DFT results

Q: What does HSE06 give for monoclinic Cl2Rb (C2/m, no. 12) (at the lattice parameters of CsCl2)?
A: The calculated smallest direct gap is 4.332 eV.

Q: What does r2SCAN give for trigonal Ag2LaPb2Sr (P-3m1, no. 164)?
A: The energy of formation is -0.54 eV per atom.

Task: estimate the r2SCAN result for monoclinic Br4Cl2Rb2Zr (C2/m, no. 12) (uniaxial strain ∥ [010]: -2%).
Answer: longest distance from Br to its first shell of neighbours 2.638 Å and mean transverse strain 0.481 %

Task: estimate the HSE06 result for monoclinic Ga2InN4Sc (C2/m, no. 12).
Answer: calculated smallest direct gap 3.197 eV